[HSE] KCd2InSe4 (I-42m) (remark: doubtful: it relaxed to a cell whose proportions differ from the given one's by over 8%): min. optical phonon freq. at Γ (imag. as negative) = 41.02 cm^-1
[optPBE-vdW] germanous oxide (No. 44), at 2 GPa: min. optical phonon freq. at Γ (imag. as negative) = 122.0 cm^-1
[HSE] strontium dioxide (No. 205): min. optical phonon freq. at Γ (imag. as negative) = 86.79 cm^-1
[GGA-PBEsol] Lu3CuO6 (No. 2), uniaxial [100] strain of +1%: min. optical phonon freq. at Γ (imag. as negative) = 73.66 cm^-1
[HSE] ordered Mg0.25Cd0.75S0.5Se0.5 (No. 160), -2% (0001) biaxial strain: min. optical phonon freq. at Γ (imag. as negative) = 54.43 cm^-1
[r²SCAN] VGaF6 (No. 148): min. optical phonon freq. at Γ (imag. as negative) = 137.0 cm^-1
[GGA-PBEsol] Ga3NAs2 (P3m1): min. optical phonon freq. at Γ (imag. as negative) = 52.53 cm^-1
[PET-OMAD-S+D3(BJ) (machine-learned potential)] SrCa2NSb (P4/mmm): min. optical phonon freq. at Γ (imag. as negative) = 84.61 cm^-1
[r²SCAN] copper scandium oxide (No. 33): min. optical phonon freq. at Γ (imag. as negative) = 67.23 cm^-1
[PET-MAD-S 1.6 (machine-learned potential)] In8PAs3Sb4 (R3m) (remark: metallic, and in good metals electrons carry most of the heat; the lattice part leaves out scattering by electrons, so may be too high): min. optical phonon freq. at Γ (imag. as negative) = 20.17 cm^-1, Tr(κ_L)/3 at 300 K = 8.680 W/m-K, lattice thermal conductivity perpendicular to the c axis at 300 K = 9.263 W/m-K, κ_L,c(300 K) = 7.514 W/m-K, average κ_L at 300 K (isotopically pure) = 8.704 W/m-K
[EAM (force field)] Co2PdPt5 (No. 139), uniaxial [001] strain of +1.2%: min. optical phonon freq. at Γ (imag. as negative) = 65.23 cm^-1
[GGA-PBEsol] B2NAs (P-4m2), at 7.5 GPa: min. optical phonon freq. at Γ (imag. as negative) = 301.4 cm^-1
[GGA-PBEsol] Ca4AsTe2Cl (No. 139): min. optical phonon freq. at Γ (imag. as negative) = 41.14 cm^-1, ⟨ε_∞⟩ = 6.524, long-wavelength index of refraction (isotropic average) = 2.554
[PET-OMAD-S (machine-learned potential)] BaMgAu (No. 187): min. optical phonon freq. at Γ (imag. as negative) = 51.06 cm^-1
[BEEF-vdW] BiSbSeTe2 (No. 10), uniaxial [010] strain of +1.5%: min. optical phonon freq. at Γ (imag. as negative) = 34.80 cm^-1
[GGA-PBEsol] ordered GaP0.125As0.625Sb0.25 (No. 160): min. optical phonon freq. at Γ (imag. as negative) = 28.33 cm^-1, Tr(κ_L)/3 at 300 K = 15.91 W/m-K, lattice thermal conductivity perpendicular to the c axis at 300 K = 18.39 W/m-K, κ_L,c(300 K) = 10.95 W/m-K, average κ_L at 300 K (isotopically pure) = 16.18 W/m-K
[GGA-PBEsol] Hf3Ru2Pd (P4/mmm): min. optical phonon freq. at Γ (imag. as negative) = 64.72 cm^-1
[SevenNet-l3i5 (machine-learned potential)] Sc2ZrN3 (No. 71), uniaxial [010] strain of -0.5%: min. optical phonon freq. at Γ (imag. as negative) = 168.0 cm^-1
[r²SCAN] MgY3O (No. 221), using the MgSc3O cell parameters: min. optical phonon freq. at Γ (imag. as negative) = 131.6 cm^-1
[PET-OMat-S (machine-learned potential)] ZrRuCu2 (P4/mmm): min. optical phonon freq. at Γ (imag. as negative) = 151.4 cm^-1
[GGA-PBEsol] ZnIn4P4S (No. 160): min. optical phonon freq. at Γ (imag. as negative) = 37.53 cm^-1, Tr(κ_L)/3 at 300 K = 11.32 W/m-K, lattice thermal conductivity perpendicular to the c axis at 300 K = 11.31 W/m-K, average κ_L at 300 K (isotopically pure) = 11.41 W/m-K
[HSE] In3WTe2 (No. 139): min. optical phonon freq. at Γ (imag. as negative) = -29.43 cm^-1
[GGA-PBEsol] TlSb2O4Br (No. 123): min. optical phonon freq. at Γ (imag. as negative) = 52.18 cm^-1, ⟨ε_∞⟩ = 7.378, energy at which optical absorption first reaches 10 per micrometre = 2.229 eV, spectral reflectance at 589 nm = 29.40 %, RI at 589 nm = 3.358, optical constant k at λ = 589 nm = 0.176
[SevenNet-l3i5 (machine-learned potential)] Hf3Sn (Pm-3m), on the lattice of Ti3Sn: min. optical phonon freq. at Γ (imag. as negative) = 114.6 cm^-1